Simulation summary

Calculations on an O vacancy holding two H in amorphous In-Ga-Zn oxide (In:Ga:Zn = 2:1:1) (site-averaged) with r²SCAN + transition-state theory (remark: a learned potential made the glass; not checked against measurements) yield a log10(Γ/s⁻¹) of the minimum-barrier 2 H(metal) → H(metal) + hydroxyl transition, q = 0, T = 100 °C of 1.9, a log10(Γ/s⁻¹) of the minimum-barrier 2 H(metal) → H(metal) + hydroxyl transition, q = 0, T = 250 °C of 5.1 and a log10(Γ/s⁻¹) of the minimum-barrier 2 H(metal) → H(metal) + hydroxyl transition, q = 0, T = 400 °C of 6.9.